| formula | symmetry | system | method | remark | result |
|---|---|---|---|---|---|
| Sr5O4 | R-3m | - | DFT (r2SCAN) | - | volume 20.3 Å³/atom |
| Pb2AlOsO6 (2 1 1) | Fm-3m | - | DFT (r2SCAN) | - | surface energy σ 1.00 J/m^2 |
| PbAu2O5 | Cmcm | - | r2SCAN+rVV10 | - | magnetization M 0.01 μB per atom |
| LiPN2 | I-42d | (101) surface | DFT (r2SCAN) | may be polar | surface energy σ 2.41 J/m^2 |